Calculated properties

With r2SCAN, we obtain for an O atom (bonded to 2 In, 1 Ga and 1 Zn; 2.79 Å from the defect) at an O vacancy (charge +2; the missing O was bonded to 3 In and 1 Zn; nearest metals In at 1.8 Å, Zn at 2.2 Å, In at 2.4 Å, In at 2.6 Å and Zn at 3.3 Å) in amorphous InGaZnO₄ cooled from the melt at 270 K/ps (remark: such values missed their lab check; a learned potential made the glass; includes a lasting rearrangement of the glass) a C_Q (e²qQ/h) of ¹⁷O of 4.02 MHz and an asymmetry parameter of the nuclear quadrupole interaction of 0.51.